Calculations on Al₆BSb₇ (space group R3m) with TPSS yield a density of electronic states g(E) within roughly 0.4 eV on either side of the Fermi level of 0.059 states/eV per atom.

Calculations on TiMoAl (space group P63/mmc) (on the lattice of TiNbAl) with SCAN+rVV10 yield a computed energy gap of 0.00 eV.

Calculations on isokite (CaMgPO₄F) ([100]–[010] shear strain: +1.12%) with DFT-r2SCAN yield an avg. NN distance r_NN of 1.713 Å, a shortest Mg nearest-neighbour distance of 1.878 Å and a longest Mg–neighbour distance in the first coordination sphere of 2.127 Å.

With PBEsol+D3, we obtain for CsRb₂BiF₆ (space group R3) (remark: without LO-TO splitting) a highest phonon wavenumber at q = 0 (without LO–TO splitting) of 445 cm^-1.

With DFT-PBEsol, we obtain for CaGeF₆ (space group R3̄) a G_VRH of 16.42 GPa, a Young's modulus E in the Hill approximation of 32.23 GPa, an elastic stiffness constant C11 of 29.64 GPa, an elastic stiffness constant C12 of -13.23 GPa and an elastic stiffness constant C13 of 9.70 GPa.

Calculations on EuAs₂O₄I (space group P4/mmm) with MACE-MPA-0 (machine-learned potential) (remark: without LO-TO splitting) yield a highest phonon wavenumber at q = 0 (without LO–TO splitting) of 463 cm^-1.

Calculations on Zr₃MoRu₂Si₃ (space group Amm2) with DFT-r2SCAN yield an enthalpy of formation of -0.93 eV atom⁻¹.

Calculations on Mg₂STe (space group R3m) ([11̄00]–[0001] shear strain: +1.5%) with DFT-r2SCAN (remark: without LO-TO splitting) yield a highest phonon wavenumber at q = 0 (without LO–TO splitting) of 373 cm^-1.

With DFT-HSE06, we obtain for VOs (space group Pm3̄m) a computed energy gap of 0.00 eV.

With DFT-r2SCAN, we obtain for SrAu₂GeS₂Se₂ (space group C2) (at the lattice parameters of SrAg₂GeS₂Se₂) a lowest zone-centre optic mode frequency (negative when imaginary) of 23.40 cm^-1.

With DFT-r2SCAN, we obtain for LuTi2Al4 (space group I4/mmm) an enthalpy of formation of -0.46 eV atom⁻¹.

With r2SCAN+rVV10, we obtain for Mo₆Sn₂O (space group Fm3̄m) a volume per atom of 15.4 Å3/atom.

Calculations on Ba₂Sc₂O₅ (space group P4/mmm) with DFT-PBEsol yield a volume per atom of 15.3 Å3/atom.

Calculations on Ta₅Pb (space group Cmmm) with DFT-r2SCAN yield a lowest zone-centre optic mode frequency (negative when imaginary) of 64.62 cm^-1.

With DFT-HSE06, we obtain for RbMg₄Sb₃ (space group P4/mmm) (at a pressure of 2 GPa) (remark: without LO-TO splitting) a highest phonon wavenumber at q = 0 (without LO–TO splitting) of 290 cm^-1.

Calculations on Ge₆SiC (space group R3m) (uniaxially strained by +1% along [0001]) with DFT-HSE06 yield a density of electronic states g(E) within roughly 0.2 eV on either side of the Fermi level of 0.056 states/eV per atom, an E_strain of 1.181 meV/atom and an applied uniaxial stress (σ > 0 for tension) of 1.912 GPa.